First-principles data

CrSc3N (Pm-3m) / DFT (r2SCAN) (remark: not the ground state) / crystal density: 3.746 g/cc / ⟨dNN⟩: 2.418 angstrom / unit cell dimension a: 4.466 angstrom / average nearest-neighbor distance at the 12-coordinate Cr site: 3.158 angstrom
AlGaIn4N3As3 (Cm), P = 15 GPa / DFT (r2SCAN) (remark: doubtful: the cell's symmetry or starting geometry may have kept it from a lower structure) / crystal density: 7.015 g/cc / ⟨dNN⟩: 2.075 angstrom / shortest N nearest-neighbour distance: 1.852 angstrom / longest N–X distance (X = first-shell neighbor): 2.176 angstrom / ΔV/V: -16.98 %
Mn2CaAs2 (P4/nmm) / DFT (r2SCAN) (remark: not the ground state) / crystal density: 4.815 g/cc / ⟨dNN⟩: 2.696 angstrom / unit cell dimension a: 4.525 angstrom / unit-cell edge length c: 10.10 angstrom / first-shell ⟨d⟩ at the Mn site: 2.588 angstrom
NbCoCu4 (F-43m) / DFT (PBEsol) / crystal density: 9.273 g/cc / ⟨dNN⟩: 2.470 angstrom / unit cell dimension a: 6.625 angstrom / average nearest-neighbor distance at the 16-coordinate Nb site: 2.778 angstrom
alpha-tantalum metal / DFT (r2SCAN) / crystal density: 16.65 g/cc / ⟨dNN⟩: 2.862 angstrom / unit cell dimension a: 3.305 angstrom / minimum Ta–neighbor distance d_min: 2.862 angstrom [expt.: density 16654 kg/m³, or 16.654 g/cm³ (bcc, 293 K), a = 3.303 Å (body-centered cubic, 293 K)]
AgFeCaSi2 (I-4m2) / DFT (PBEsol) (remark: not the ground state) / crystal density: 5.120 g/cc / ⟨dNN⟩: 2.559 angstrom / unit cell dimension a: 4.098 angstrom / unit-cell edge length c: 10.04 angstrom / average nearest-neighbor distance at the 4-coordinate Ag site: 2.433 angstrom
AuHf4AsO2 (P-6m2) / DFT (r2SCAN) / crystal density: 13.54 g/cc / ⟨dNN⟩: 2.399 angstrom / unit cell dimension a: 3.388 angstrom / unit-cell edge length c: 12.56 angstrom / average nearest-neighbor distance at the 3-coordinate Hf site: 2.291 angstrom
Sc6S2OSe6 (Imm2) / hybrid DFT (HSE06) / crystal density: 2.844 g/cc / ⟨dNN⟩: 2.352 angstrom / unit cell dimension a: 12.12 angstrom / lattice parameter b: 12.67 angstrom / unit-cell edge length c: 6.263 angstrom / first-shell ⟨d⟩ at the Sc site: 2.462 angstrom
Ge3Pb5 (Fmm2) / DFT (r2SCAN) / crystal density: 7.617 g/cc / ⟨dNN⟩: 2.673 angstrom / unit cell dimension a: 8.902 angstrom / lattice parameter b: 9.213 angstrom / unit-cell edge length c: 13.33 angstrom / average nearest-neighbor distance at the 4-coordinate Pb site: 2.898 angstrom
Ni2PdTa (P4/mmm) / DFT (PBEsol) / crystal density: 12.88 g/cc / ⟨dNN⟩: 2.599 angstrom / unit cell dimension a: 3.888 angstrom / unit-cell edge length c: 3.451 angstrom / average nearest-neighbor distance at the 12-coordinate Pd site: 2.649 angstrom
Al2PtZr6 (P-62m) / DFT (r2SCAN) / crystal density: 7.001 g/cc / ⟨dNN⟩: 2.861 angstrom / unit cell dimension a: 8.006 angstrom / unit-cell edge length c: 3.403 angstrom / first-shell ⟨d⟩ at the Zr site: 3.169 angstrom
Au2Sr4O (P2_1/m) / DFT (r2SCAN) / crystal density: 5.654 g/cc / ⟨dNN⟩: 2.592 angstrom / unit cell dimension a: 7.218 angstrom / lattice parameter b: 7.514 angstrom / unit-cell edge length c: 8.614 angstrom / angle between the a and c axes of the conventional cell: 107.1 degrees
CrPtF6 (P-31c) / DFT (r2SCAN) / crystal density: 6.199 g/cc / ⟨dNN⟩: 1.929 angstrom / unit cell dimension a: 4.916 angstrom / unit-cell edge length c: 9.242 angstrom / average nearest-neighbor distance at the 6-coordinate Cr site: 1.910 angstrom
ordered Zr0.75Ti0.25Sb (P3m1) / DFT (r2SCAN) / crystal density: 6.951 g/cc / ⟨dNN⟩: 2.851 angstrom / unit cell dimension a: 4.082 angstrom / unit-cell edge length c: 13.39 angstrom / average nearest-neighbor distance at the 6-coordinate Sb site: 2.892 angstrom
SeOCl2 (Pca2_1) / HSE06+D3 / crystal density: 2.654 g/cc / ⟨dNN⟩: 1.901 angstrom / unit cell dimension a: 7.134 angstrom / lattice parameter b: 9.120 angstrom / unit-cell edge length c: 6.381 angstrom / first-shell ⟨d⟩ at the Cl site: 2.193 angstrom
Bi3Be4Na (R-3m) / DFT (r2SCAN) / crystal density: 6.511 g/cc / ⟨dNN⟩: 2.603 angstrom / unit cell dimension a: 4.198 angstrom / unit-cell edge length c: 34.39 angstrom / first-shell ⟨d⟩ at the Bi site: 2.609 angstrom
AlCu2Au (P2_1/m) / DFT (r2SCAN) / crystal density: 10.56 g/cc / ⟨dNN⟩: 2.540 angstrom / unit cell dimension a: 5.301 angstrom / lattice parameter b: 3.878 angstrom / unit-cell edge length c: 5.396 angstrom / angle between the a and c axes of the conventional cell: 95.97 degrees
BiInNa2Cl6 (R3) / DFT (r2SCAN) / crystal density: 3.359 g/cc / ⟨dNN⟩: 2.772 angstrom / unit cell dimension a: 7.192 angstrom / unit-cell edge length c: 19.28 angstrom / average nearest-neighbor distance at the 4-coordinate Cl site: 2.880 angstrom
Mn3P (P6_322) / DFT (PBEsol) (remark: not the ground state) / crystal density: 6.402 g/cc / ⟨dNN⟩: 2.210 angstrom / unit cell dimension a: 5.223 angstrom / unit-cell edge length c: 4.299 angstrom / average nearest-neighbor distance at the 6-coordinate P site: 2.210 angstrom [expt.: Mn3P (I-4): density 6.7 g/cm³]
CuNiAl (P3m1) / DFT (PBEsol) / crystal density: 6.739 g/cc / ⟨dNN⟩: 2.475 angstrom / unit cell dimension a: 2.638 angstrom / unit-cell edge length c: 12.20 angstrom / average nearest-neighbor distance at the 12-coordinate Cu site: 2.577 angstrom
Au2ClF3 (P-1) / rVV10 / crystal density: 7.329 g/cc / ⟨dNN⟩: 2.105 angstrom / unit cell dimension a: 5.967 angstrom / lattice parameter b: 6.390 angstrom / unit-cell edge length c: 6.506 angstrom
C5H5N3Te (P-1) / HSE06+D3 / crystal density: 2.218 g/cc / ⟨dNN⟩: 1.207 angstrom / unit cell dimension a: 6.360 angstrom / lattice parameter b: 6.654 angstrom / unit-cell edge length c: 8.493 angstrom / first-shell ⟨d⟩ at the Te site: 2.044 angstrom
SnBiSe3 (R-3) / HSE06+D3 / crystal density: 6.286 g/cc / ⟨dNN⟩: 2.629 angstrom / unit cell dimension a: 7.021 angstrom / unit-cell edge length c: 20.96 angstrom / average nearest-neighbor distance at the 4-coordinate Sn site: 2.588 angstrom
rock-salt niobium(IV) carbide, +0.8% biaxial strain parallel to (110) / DFT (r2SCAN) / crystal density: 7.655 g/cc / ⟨dNN⟩: 2.245 angstrom / shortest Nb nearest-neighbour distance: 2.245 angstrom / longest Nb–X distance (X = first-shell neighbor): 2.259 angstrom / out-of-plane strain normal to (110): -0.471 % [expt.: unstrained NbC (Fm-3m): density 7780 kg/m³ (298 K)]
GeH3BrClF (Pnma) / r2SCAN+D3(BJ) / crystal density: 2.527 g/cc / ⟨dNN⟩: 1.744 angstrom / unit cell dimension a: 10.38 angstrom / lattice parameter b: 6.807 angstrom / unit-cell edge length c: 7.817 angstrom / average nearest-neighbor distance at the 3-coordinate Ge site: 1.513 angstrom
Hg2Zn2SSe3 (R3m) / DFT (r2SCAN) / crystal density: 6.602 g/cc / ⟨dNN⟩: 2.502 angstrom / unit cell dimension a: 4.115 angstrom / unit-cell edge length c: 41.21 angstrom / average nearest-neighbor distance at the 4-coordinate Hg site: 2.623 angstrom
MgIr2Si2 (Pmmn) / DFT (r2SCAN) / crystal density: 10.07 g/cc / ⟨dNN⟩: 2.436 angstrom / unit cell dimension a: 3.855 angstrom / lattice parameter b: 4.231 angstrom / unit-cell edge length c: 9.400 angstrom / first-shell ⟨d⟩ at the Si site: 2.704 angstrom
cubic perovskite LaScO3 (Pm-3m) / DFT (r2SCAN) / crystal density: 5.770 g/cc / ⟨dNN⟩: 2.196 angstrom / unit cell dimension a: 4.056 angstrom / average nearest-neighbor distance at the 6-coordinate Sc site: 2.028 angstrom [expt.: LaScO3 (perovskite, Pnma): density 5.786 g/cm³ (from unit-cell volume)]
Rh21B6Sn2 (Fm-3m) / DFT (r2SCAN) / crystal density: 11.16 g/cc / ⟨dNN⟩: 2.291 angstrom / unit cell dimension a: 11.36 angstrom / first-shell ⟨d⟩ at the Rh site: 2.339 angstrom
Cu2ScO4 (I4_1/a) / DFT (PBEsol) / crystal density: 5.741 g/cc / ⟨dNN⟩: 1.908 angstrom / unit cell dimension a: 5.415 angstrom / unit-cell edge length c: 9.315 angstrom / average nearest-neighbor distance at the 8-coordinate Sc site: 2.236 angstrom
Pt3PdSc4 (R-3m) / DFT (r2SCAN) / crystal density: 10.16 g/cc / ⟨dNN⟩: 2.838 angstrom / unit cell dimension a: 4.652 angstrom / unit-cell edge length c: 22.81 angstrom / first-shell ⟨d⟩ at the Pt site: 2.995 angstrom
Nb4Co3 (P6/mmm) / DFT (r2SCAN) / crystal density: 9.027 g/cc / ⟨dNN⟩: 2.541 angstrom / unit cell dimension a: 4.890 angstrom / unit-cell edge length c: 4.872 angstrom / average nearest-neighbor distance at the 12-coordinate Co site: 2.662 angstrom